With PBE, we obtain for CaSnPbCl6 (P312) an electron effective mass of 0.61 m_e. Calculations on CaMg2Bi2 (P-3m1) (-0.5% biaxial strain parallel to (0001)) with PBE yield an electron effective mass of 0.05 m_e. Calculations on ordered Cd0.75Zn0.25Se (P3m1) with PBEsol yield an electron effective mass of 0.05 m_e. Calculations on α-quartz silica (under uniaxial strain of +1% in the [0001] direction) with PBE yield an electron effective mass of 0.51 m_e. Measurements on SiO2 (amorphous) find an electron mass of 0.5 m_e (film, tunnelling effective mass, thermally grown thin oxide, Fowler-Nordheim tunnelling). With LDA, we obtain for RbVCrO6 (Imma) (P = 4 GPa) an electron effective mass of 0.49 m_e. Calculations on ordered Mg0.8Cd0.2O (I4/mmm) (in the unit cell of Mg4ZnO5) with PW91 yield an electron effective mass of 0.37 m_e. With GFN1-xTB (tight binding), we obtain for Ge3Si7 (R3m) (+0.8% biaxial strain in the (010) plane) (remark: doubtful) an electron effective mass of 0.35 m_e. With LDA, we obtain for TaSbO5 (I4mm) an electron effective mass of 0.94 m_e. Calculations on GaAl2As2P (Cm) (under uniaxial strain of +2.4% in the [100] direction) with PBE yield an electron effective mass of 0.35 m_e. Calculations on Y2Mn2O7 (Fd-3m) (+1.5% biaxial strain parallel to (001)) with PBEsol yield an electron effective mass of 1.08 m_e. With PBEsol, we obtain for Rb2NiF6 (Fm-3m) (+3% biaxial strain in the (001) plane, other dimensions held) (remark: doubtful) an electron effective mass of 3.66 m_e. Calculations on MgSn5O6 (Cm) (under uniaxial strain of +0.8% in the [010] direction) with PBE (remark: doubtful) yield an electron effective mass of 0.45 m_e.